Computed values

Compound, Symmetry, Case, Theory, Remark, Result
P2 adsorbed on Si-terminated MnP-type RhSi(011) (axes b < a < c), -, -, r2SCAN+rVV10//rev-vdW-DF2, the same calculation in rev-vdW-DF2 missed its lab check, formation energy (against PH3(g) and H2(g)) -1.56 eV
CH2* on Si-terminated TiSi(210) (cell axes b < c < a), -, -, RPBE//rev-vdW-DF2, the same calculation in rev-vdW-DF2 missed its lab check, formation energy (against CH4(g) and H2(g)) 1.15 eV
F interstitial in amorphous In-Ga-Zn-O (In:Ga:Zn = 1:3:6), -, "fluoride site in the -1 state, F–cation distances 2.11 Å (In), 2.16 Å (Zn), 2.26 Å (Zn), E_F at the CB edge, vs. ½F2", DD-PBE0, a learned potential made the glass; not checked against measurements; one site in one model, formation energy (charge -1) -3.80 eV
Al(CH3)2 adsorbed on Co(0001), -, -, r2SCAN+rVV10//rev-vdW-DF2, the same calculation in rev-vdW-DF2 missed its lab check, "formation energy (against Al(s), CH4(g) and H2(g)) 0.08 eV"
CCHCHCCHC(C)O adsorbed on Rh(211), -, -, r2SCAN+rVV10//rev-vdW-DF2, the same calculation in rev-vdW-DF2 missed its lab check; the slab's lower magnetic state isn't used, "formation energy (against CH4(g), H2O(g) and H2(g)) 8.07 eV"
MoI adsorbate on the mixed molybdenum/nitrogen termination of beta-Mo2N(001), -, -, rev-vdW-DF2, this method missed its lab check, "formation energy (against Mo(s), HI(g) and H2(g)) -0.52 eV"
interstitial hydrogen near the interface between amorphous HfO2 and the underlying amorphous In3GaZn2O8, -, "amorphous HfO2 layer, 6.2 Å away from interface 2, bonded to 1 oxygen when the charge is +1 and to 3 hafnium when it is -1, Fermi level at the top of the valence band of amorphous In3GaZn2O8, with respect to H2 molecules", hybrid DFT (HSE06), "one site in one model; the H stays a proton, with its electrons on the stack's own atoms; a charge may be bound only by the small cell; not checked against measurements", formation energy (charge 0) 2.68 eV
peroxide defect formed by hole self-trapping (charge state +2) in amorphous In-Ga-Zn-O (In:Ga:Zn = 5:1:6), -, "average of sites at the valence band top, E_F set to the conduction band minimum, perfect film as the energy zero", HISS, "a learned potential made the glass; not checked against measurements, and a related check on crystals missed", formation energy (charge +2) 3.66 eV
Cl interstitial in amorphous In-Ga-Zn-O (In:Ga:Zn = 10:1:1), -, "at a site where it rests at charge -1 as a chloride ion, with Cl bonded to In at 2.65 Å, In at 2.69 Å, In at 2.99 Å, In at 3.00 Å, Fermi level at the conduction band minimum, against ½Cl2", HSE06 (relaxed in HSE06), a learned potential made the glass; not checked against measurements; one site in one model, formation energy (charge -1) -0.60 eV
"substitutional hydrogen on an oxygen site, H_O, in amorphous indium gallium zinc oxide (In:Ga:Zn = 1:2:1)", -, "local environment 1 In + 2 Ga, mean of 7 sites, E_F at the CB minimum, energy references ½O2 and ½H2", hybrid DFT (HSE06), a learned potential made the glass; not checked against measurements, formation energy (charge +1) 3.33 eV
interface-adjacent O vacancy for o-Hf0.5Zr0.5O2(100) on a-SiO2, -, "5.7 Å into the amorphous SiO2 from interface 1, at a site bonded to 2 Si, Fermi level at the VBM of orthorhombic Hf0.5Zr0.5O2, against O2 molecules", hybrid DFT (HSE06), one site in one model; not checked against measurements, formation energy (charge 0) 5.41 eV
SiH2 on the Si/Ti-terminated C54 TiSi2(131) surface (a < b < c setting), -, -, rev-vdW-DF2, this method missed its lab check, formation energy (against SiH4(g) and H2(g)) -1.27 eV
CN adsorbed on Mo(321), -, -, RPBE//rev-vdW-DF2, the same calculation in rev-vdW-DF2 missed its lab check, "formation energy (against CH4(g), NH3(g) and H2(g)) 1.09 eV"
WC (tungsten carbide), "P-6m2, hexagonal", neutral W monovacancy (V_W), DFT (r2SCAN), not checked against measurements, formation energy (against bulk W) 6.50 eV
CH3NCH_ads on iridium (111), -, -, RPBE//rev-vdW-DF2, the same calculation in rev-vdW-DF2 missed its lab check, "formation energy (against CH4(g), NH3(g) and H2(g)) 2.47 eV"
N_O in amorphous In-Ga-Zn-O (In:Ga:Zn = 2:1:1), -, "for E_F at the conduction band minimum and ½N2 and ½O2 reservoirs, at the oxygen site formerly bound to gallium at 1.86 and 1.90 Å and indium at 2.05 Å", HISS, "a learned potential made the glass; not checked against measurements, and a related check on crystals missed; a single hole may be bound too weakly; one site in one model", formation energy (charge 0) 4.42 eV